Computed values

Ag2Sn (R-3m)
functional: PBE
calculated band gap: 0.0 eV

LaAgO₂ (P6₃/mmc), at a pressure of 20 GPa
functional: PBE
calculated band gap: 3.0 eV

MgMn₃S₄ (P4̄m2)
functional: PBEsol
formation energy: -0.8 eV/atom

Cu₆STe₅ (Pmm2), ε_biax = +1.5% in the (001) plane, all other strains zero
functional: PBE+D3(BJ)
mean distance to the nearest neighbour: 2.521 Å
shortest distance from Cu to its first shell of neighbours: 2.278 Å
longest distance from Cu to its first shell of neighbours: 2.703 Å

Co₄Ni₃Cu (Pmmm), [010] axis strained uniaxially by +1.5%
functional: PET-OMat-S (machine-learned potential)
energy relative to the unstrained cell: 1.317 meV/atom
uniaxial stress, positive in tension: 2.584 GPa

ScAlB₄ (Pmmm)
functional: PBE
density: 3.453 g/cm³
mean distance to the nearest neighbour: 1.980 Å
lattice constant a: 3.097 Å
lattice constant b: 3.395 Å
lattice constant c: 5.268 Å
mean distance from the Sc site to its 12 nearest neighbours: 2.464 Å

monoclinic HfO2 (P21/c)
functional: r2SCAN
shortest distance from Hf to another atom: 2.033 Å

LiMg14Sn (Amm2)
functional: LAK
remark: doubtful: it includes the strain energy of another functional's geometry
formation energy: 0.0 eV/atom